First-principles data

formula	symmetry	functional	remark	bulk modulus [GPa]
trigonal Ge2LaNi2Ti	P-3m1	DFT (PBEsol)	-	124
rhombohedral La2O6PbTi	R-3	DFT (PBEsol)	-	103
monoclinic CdMg2O5Zn2	Cm	HSE06 hybrid DFT	-	127
orthorhombic MoSi8VW2	Pmmm	PET-OMat-S (machine-learned potential)	-	201
trigonal Ba2Mg2O2SeTe	P3m1	SevenNet-0 (machine-learned potential)	-	49
monoclinic HgOScSe	C2/m	r2SCAN meta-GGA	-	46
Cu2CdSnS2Se2	Fmm2	PET-MAD-S 1.6 (machine-learned potential)	-	63
cubic Ba4C3F	Pm-3m	SevenNet-0 (machine-learned potential)	doubtful: the cell is unstable against strain in DFT	46